Simulation summary

1. β-Si₃N₄ (0001) facet functionalized with NH₂ at 6.0/nm² and NH at 6.0/nm², surface N atom (bonded to 2 H and Si, and to Br of the adsorbate; donating an H bond to N; level with the adsorbate-free surface's top heavy atom) beside intact adsorbed Br2, coverage 0.67 per nm²: HSE06 ΔSCF on r²SCAN+rVV10 geometries (remark: its lab check passed, but had no case like this) core-level N 1s binding energy (from the vacuum level of the adsorbate-free surface, calibrated to one measured line) 402.71 eV, core-level N 1s binding-energy shift (relative to the substrate's own line) 2.27 eV
2. α-cristobalite SiO2(101) with 4.9 single silanols per nm², N atom (in C8H26N4Zr; bonded to H, 2 C and Zr; donating an H bond to O) of reacted Zr(NMe2)4 (turned into C8H26N4Zr (with H2 from the slab, on O)), coverage 0.61 per nm²: r²SCAN ΔSCF on r²SCAN+rVV10 geometries (remark: its lab check passed, but had no case like this; other products may be lower) core-level N 1s binding energy (from the vacuum level of the adsorbate-free surface, calibrated to one measured line) 404.63 eV